DFT results

Measurements on Sn (phase not stated) find a mean surface energy of 0.68 J/m² (at melting point). The (0001) surface of hcp Sn (space group P63/mmc) (5.3 Å film) was studied in MS0, where its surface energy σ equals 0.31 J/m².
Within r2SCAN, a Sb dopant on a Ge site (Sb_Ge) (9-fold site) in Ge3Sr5 (space group I4/mcm, No. 140) (sublattice concentration 1/12) is found to have a mean density of states in a window of roughly ±0.4 eV centred on EF of 0.333 states/eV per atom.